DFT results

r2SCAN + SOC gives Cd1 P4 [P21/c] (remark: The undoped crystal's own electrons and holes change the coefficient by 10 μV/K or more up to 10¹⁹ per cm³ at 900 K, and the second set's often at heavier doping and lower temperature too. Those values hang on the gap, and on giving electrons and holes the same relaxation time. r2SCAN usually makes a gap too narrow. HSE06 gives these bands a gap of 1.03 eV) a S (undoped, highest-σ direction, 300 K) of 761 μV/K, a S (undoped, highest-σ direction, 600 K) of 465 μV/K, a S (undoped, highest-σ direction, 900 K) of 365 μV/K, an intrinsic S at T = 300 K along the principal axis with the second-largest σ of 462 μV/K, an intrinsic S at T = 600 K along the principal axis with the second-largest σ of -332 μV/K and an intrinsic S at T = 900 K along the principal axis with the second-largest σ of -223 μV/K. HSE06 + SOC gives Al4 C5 Zr2 [R-3m] a Seebeck coefficient along a at zero doping and T = 300 K of -12 μV/K, a Seebeck coefficient along a at zero doping and T = 600 K of -21 μV/K, a Seebeck coefficient along a at zero doping and T = 900 K of -25 μV/K, a thermoelectric power of the undoped crystal parallel to the c axis at 300 K of 1 μV/K, a thermoelectric power of the undoped crystal parallel to the c axis at 600 K of 5 μV/K and a thermoelectric power of the undoped crystal parallel to the c axis at 900 K of 16 μV/K. r2SCAN + SOC predicts that As2 Ca3 In1 N1 [Immm] (remark: The undoped crystal's own electrons and holes change the coefficient by 10 μV/K or more up to 10¹⁹ per cm³ at 300 K, up to 10²⁰ at 600 K and up to 10²⁰ at 900 K, and the second set's often at heavier doping and lower temperature too. Those values, of which some even have their sign reversed, hang on the gap, and on giving electrons and holes the same relaxation time. r2SCAN usually makes a gap too narrow. HSE06 gives these bands a gap of 0.02 eV) has an intrinsic S at 300 K of -80 μV/K, an intrinsic S at 600 K of -95 μV/K and an intrinsic S at 900 K of -97 μV/K. r2SCAN + SOC predicts that Au4 P10 Sn1 [R3m] (remark: The undoped crystal's own electrons and holes change the coefficient by 10 μV/K or more up to 10²⁰ per cm³ at 300 K, up to 10²⁰ at 600 K and up to 10²¹ at 900 K, and the second set's often at heavier doping and lower temperature too. Those values, of which some even have their sign reversed, hang on the overlap, and on giving electrons and holes the same relaxation time. r2SCAN can close a real gap. HSE06 gives these bands no gap) has an intrinsic S at 300 K of 0 μV/K, an intrinsic S at 600 K of -6 μV/K and an intrinsic S at 900 K of -18 μV/K. HSE06 + SOC gives Al1 Ga1 In2 Te4 [C2] a S (undoped, highest-σ direction, 600 K) of -633 μV/K, a S (undoped, highest-σ direction, 900 K) of -470 μV/K, an intrinsic S at T = 600 K along the principal axis with the second-largest σ of 523 μV/K, an intrinsic S at T = 900 K along the principal axis with the second-largest σ of 427 μV/K, a zero-doping Seebeck coefficient at 600 K in the third most conductive principal direction of 367 μV/K and a zero-doping Seebeck coefficient at 900 K in the third most conductive principal direction of 336 μV/K. r2SCAN + SOC gives Ca1 Pb1 Zn1 [P63mc] (remark: The undoped crystal's own electrons and holes change the coefficient by 10 μV/K or more up to 10²⁰ per cm³ at 300 K, up to 10²⁰ at 600 K and up to 10²¹ at 900 K, and the second set's often at heavier doping and lower temperature too. Those values, of which some even have their sign reversed, hang on the overlap, and on giving electrons and holes the same relaxation time. r2SCAN can close a real gap. HSE06 gives these bands no gap) an intrinsic S at 300 K of -30 μV/K, an intrinsic S at 600 K of -54 μV/K and an intrinsic S at 900 K of -66 μV/K. r2SCAN + SOC predicts that Cd3 Se1 Te2 [Cc] (remark: The undoped crystal's own electrons and holes change the coefficient by 10 μV/K or more up to 10¹⁸ per cm³ at 900 K, and the second set's often at heavier doping and lower temperature too. Those values hang on the gap, and on giving electrons and holes the same relaxation time. r2SCAN usually makes a gap too narrow. HSE06 gives these bands a gap of 1.23 eV) has a S (undoped, highest-σ direction, 600 K) of -515 μV/K, a S (undoped, highest-σ direction, 900 K) of -344 μV/K, an intrinsic S at T = 600 K along the principal axis with the second-largest σ of -568 μV/K, an intrinsic S at T = 900 K along the principal axis with the second-largest σ of -375 μV/K, a zero-doping Seebeck coefficient at 600 K in the third most conductive principal direction of -575 μV/K and a zero-doping Seebeck coefficient at 900 K in the third most conductive principal direction of -384 μV/K. r2SCAN + SOC predicts that Hg2 P4 Si1 Sn1 [I-4] (remark: The undoped crystal's own electrons and holes change the coefficient by 10 μV/K or more up to 10¹⁸ per cm³ at 900 K, and the second set's often at heavier doping and lower temperature too. Those values hang on the gap, and on giving electrons and holes the same relaxation time. r2SCAN usually makes a gap too narrow. HSE06 gives these bands a gap of 1.17 eV) has a Seebeck coefficient along a at zero doping and T = 600 K of -454 μV/K, a Seebeck coefficient along a at zero doping and T = 900 K of -300 μV/K, a thermoelectric power of the undoped crystal parallel to the c axis at 600 K of -411 μV/K and a thermoelectric power of the undoped crystal parallel to the c axis at 900 K of -264 μV/K. HSE06 + SOC predicts that Bi2 Ca2 O2 Se3 [C2/m] has a S (undoped, highest-σ direction, 600 K) of 372 μV/K, a S (undoped, highest-σ direction, 900 K) of 282 μV/K, an intrinsic S at T = 600 K along the principal axis with the second-largest σ of -221 μV/K, an intrinsic S at T = 900 K along the principal axis with the second-largest σ of -84 μV/K, a zero-doping Seebeck coefficient at 600 K in the third most conductive principal direction of 675 μV/K and a zero-doping Seebeck coefficient at 900 K in the third most conductive principal direction of 508 μV/K. r2SCAN + SOC predicts that Cu1 S8 Sc5 [F-43m] (remark: The undoped crystal's own electrons and holes change the coefficient by 10 μV/K or more up to 10¹⁸ per cm³ at 900 K, and the second set's often at heavier doping and lower temperature too. Those values hang on the gap, and on giving electrons and holes the same relaxation time. r2SCAN usually makes a gap too narrow. HSE06 gives these bands a gap of 2.09 eV) has an intrinsic S at 600 K of -743 μV/K and an intrinsic S at 900 K of -558 μV/K. r2SCAN + SOC gives stannite Ag2CdGeSe4 (remark: The undoped crystal's own electrons and holes change the coefficient by 10 μV/K or more up to 10¹⁹ per cm³ at 600 K and up to 10²⁰ at 900 K, and the second set's often at heavier doping and lower temperature too. Those values, of which some even have their sign reversed, hang on the gap, and on giving electrons and holes the same relaxation time. r2SCAN usually makes a gap too narrow. HSE06 gives these bands a gap of 0.81 eV) a Seebeck coefficient along a at zero doping and T = 300 K of -372 μV/K, a Seebeck coefficient along a at zero doping and T = 600 K of -182 μV/K, a Seebeck coefficient along a at zero doping and T = 900 K of -120 μV/K, a thermoelectric power of the undoped crystal parallel to the c axis at 300 K of -349 μV/K, a thermoelectric power of the undoped crystal parallel to the c axis at 600 K of -180 μV/K and a thermoelectric power of the undoped crystal parallel to the c axis at 900 K of -135 μV/K. HSE06 + SOC predicts that Pt2 S1 Se1 [P-4m2] has an intrinsic S at 900 K of -153 μV/K.